First-principles data

| compound | method | remark | result |
|---|---|---|---|
| P-4m2 AlInP2(112) [zincblende (110)] on P42/mnm ZnF2(100) | r2SCAN+rVV10 | - | work of separation W$_{sep}$ 1.21 J/m²; minimum interfacial distance 1.77 angstrom; interface dipole barrier -0.108 eV |
| Ti$_2$N(110) [P4$_2$/mnm]/Au(111) [Fm-3m], lattice match 2 | r2SCAN+rVV10 | - | work of separation W$_{sep}$ 4.23 J/m²; minimum interfacial distance 2.67 angstrom; V$_{CPD}$ -1.53 eV |
| TbMg(100) [Pm-3m]/BeS(100) [F-43m], lattice match 2 | r2SCAN+rVV10 | this method failed a lab check: work of separation | work of separation W$_{sep}$ 2.15 J/m² |
| SiB$_3$(010) [Imma]/AlSb(110) [F-43m] | r2SCAN+rVV10 | - | work of separation W$_{sep}$ 2.06 J/m²; minimum interfacial distance 2.11 angstrom; interface dipole barrier 1.25 eV |
| HfPdSn(110) [F-43m]/TiO$_2$(110) [P4$_2$/mnm] | r2SCAN+rVV10 | - | work of separation W$_{sep}$ 2.14 J/m²; minimum interfacial distance 1.94 angstrom; interface dipole barrier -0.586 eV |
| TiTc(111) [Pm-3m]/TiSi(001) [Pnma] | r2SCAN+rVV10 | - | work of separation W$_{sep}$ 4.82 J/m²; minimum interfacial distance 2.32 angstrom; V$_{CPD}$ 0.254 eV |
| Mo$_2$GaC(0001) [P6$_3$/mmc]/SnO$_2$(100) [P4$_2$/mnm] | r2SCAN+rVV10 | this method failed a lab check: work of separation | work of separation W$_{sep}$ 3.48 J/m² |
| Pm-3m TmAu(110) on Pnma SrCaGe(100) | r2SCAN+rVV10 | this method failed a lab check: work of separation | work of separation W$_{sep}$ 1.18 J/m² |